* β-BaO14P4V2: r²SCAN+U (remark: without LO-TO splitting) maximum zone-center phonon frequency (no LO-TO splitting) 1222 cm-1
* BiAlTeO6 (P-31c): r2SCAN (remark: without LO-TO splitting) maximum zone-center phonon frequency (no LO-TO splitting) 760 cm-1
* LiBeN2H5F4 (Pna21): r2SCAN C44 20.9 GPa, C55 13.7 GPa, C66 20.5 GPa
* d-type CuF3K: r2SCAN rms vibrational amplitude of potassium along a single axis at T = 0 K 0.061 Å, rms vibrational amplitude of copper along a single axis at T = 0 K 0.041 Å, rms vibrational amplitude of fluorine along a single axis at T = 0 K 0.069 Å
* CrSe2 (R3m), at 600 K: r²SCAN+rVV10 phonon frequency below which 50% of the heat is carried for a grain size of 100 nm 79 cm-1, phonon frequency below which 90% of the heat is carried for a grain size of 100 nm 123 cm-1
* hexagonal ClO12Sr5V3 (P6_3/m): r2SCAN electronic dielectric constant 3.33, vibrational part of the static dielectric constant 7.44, refraction index 1.83, n_max − n_min 0.013, normal-incidence reflectance below the band gap 0.085, electronic polarisability 34.5 Å³ per formula unit
* half-Heusler LiSbZn: r2SCAN C11 80.4 GPa, C12 31.0 GPa, C44 37.5 GPa
* reidite (O4SiZr), electrons in the conduction band: r²SCAN + SOC (remark: The electrons are so heavy that they may hop rather than move in bands, which the calculation assumes) thermoelectric power at 900 K and a carrier density of 1e+18 cm⁻³ -888 uV/K, thermoelectric power at 900 K and a carrier density of 1e+19 cm⁻³ -689 uV/K, thermoelectric power at 900 K and a carrier density of 1e+20 cm⁻³ -491 uV/K, thermoelectric power at 900 K and a carrier density of 1e+21 cm⁻³ -292 uV/K